Simulation summary

L12 MgAg3 (space group Pm-3m), -0.8% biaxial strain in the (001) plane by r2SCAN meta-GGA -> in-plane ρλ product 8.760 10⁻¹⁶ Ω m², ρ × λ parallel to the c axis 8.451 10⁻¹⁶ Ω m², average in-plane stress (tensile positive) -0.620 GPa
tetragonal TaNbN (space group P4/nmm) by r2SCAN meta-GGA -> in-plane ρλ product 7.099 10⁻¹⁶ Ω m², ρ × λ parallel to the c axis 34.99 10⁻¹⁶ Ω m², polycrystalline Poisson's ratio ν (Hill average) 0.314, longitudinal sound velocity vl (polycrystalline) 5.888 km/s, speed of sound (shear waves, polycrystal) 3.065 km/s, Debye temperature from elastic constants 433.3 K
B2 MgAu (space group Pm-3m), -2.4% uniaxial strain along [001] by GGA-PBE -> in-plane ρλ product 8.663 10⁻¹⁶ Ω m², ρ × λ parallel to the c axis 8.627 10⁻¹⁶ Ω m², E(ε) − E(0) 0.150 meV atom⁻¹, uniaxial normal stress (compression negative) -0.960 GPa
HfNbC2 (space group R-3m), on the lattice of HfZrC2 by r2SCAN meta-GGA -> in-plane ρλ product 11.38 10⁻¹⁶ Ω m², ρ × λ parallel to the c axis 10.38 10⁻¹⁶ Ω m²
AlVC2 (space group R-3m), on the lattice of AlNbC2 by r2SCAN meta-GGA -> in-plane ρλ product 16.37 10⁻¹⁶ Ω m², ρ × λ parallel to the c axis 17.10 10⁻¹⁶ Ω m²
α-YC₂ by r2SCAN meta-GGA -> in-plane ρλ product 12.50 10⁻¹⁶ Ω m², ρ × λ parallel to the c axis 8.231 10⁻¹⁶ Ω m²
tetragonal TiAlRu₂ (space group P4/mmm) by GGA-PBEsol -> in-plane ρλ product 10.29 10⁻¹⁶ Ω m², ρ × λ parallel to the c axis 8.790 10⁻¹⁶ Ω m²
rhombohedral Sc₂C (space group R3̄m) by r2SCAN meta-GGA -> in-plane ρλ product 20.76 10⁻¹⁶ Ω m², ρ × λ parallel to the c axis 220.4 10⁻¹⁶ Ω m²
B1 NbC, biaxially strained by +0.8% in the (001) plane by GGA-PBEsol -> in-plane ρλ product 7.168 10⁻¹⁶ Ω m², ρ × λ parallel to the c axis 7.194 10⁻¹⁶ Ω m², E(ε) − E(0) 3.255 meV atom⁻¹, average in-plane stress (tensile positive) 5.787 GPa
rock-salt TiN (space group Fm3̄m), ε = +3.6% along [001], all other strain components zero by r2SCAN meta-GGA -> in-plane ρλ product 6.006 10⁻¹⁶ Ω m², ρ × λ parallel to the c axis 6.281 10⁻¹⁶ Ω m², E(ε) − E(0) 21.36 meV atom⁻¹, uniaxial normal stress (compression negative) 18.10 GPa
tetragonal Ti₂HfCN₂ (space group I4/mmm) by GGA-PBEsol -> in-plane ρλ product 8.608 10⁻¹⁶ Ω m², ρ × λ parallel to the c axis 7.996 10⁻¹⁶ Ω m², polycrystalline Poisson's ratio ν (Hill average) 0.211, longitudinal sound velocity vl (polycrystalline) 7.974 km/s, speed of sound (shear waves, polycrystal) 4.826 km/s, Debye temperature from elastic constants 728.8 K
HfIr3 (space group Pm-3m), -1.2% biaxial strain in the (001) plane by GGA-PBEsol -> in-plane ρλ product 7.827 10⁻¹⁶ Ω m², ρ × λ parallel to the c axis 8.050 10⁻¹⁶ Ω m², E(ε) − E(0) 6.026 meV atom⁻¹, average in-plane stress (tensile positive) -5.517 GPa
tetragonal WTaAl₂ (space group P4/mmm) by GGA-PBEsol -> in-plane ρλ product 7.838 10⁻¹⁶ Ω m², ρ × λ parallel to the c axis 9.175 10⁻¹⁶ Ω m²
trigonal WSiC₂ (space group P3m1) by r2SCAN meta-GGA -> in-plane ρλ product 16.83 10⁻¹⁶ Ω m², ρ × λ parallel to the c axis 19.32 10⁻¹⁶ Ω m²
delta′-NbN (space group P63/mmc) by r2SCAN meta-GGA -> in-plane ρλ product 28.88 10⁻¹⁶ Ω m², ρ × λ parallel to the c axis 20.10 10⁻¹⁶ Ω m²
4H hexagonal Ag, biaxially strained by -4.5% in the (0001) plane by r2SCAN meta-GGA -> in-plane ρλ product 7.968 10⁻¹⁶ Ω m², ρ × λ parallel to the c axis 8.934 10⁻¹⁶ Ω m², average in-plane stress (tensile positive) -12.82 GPa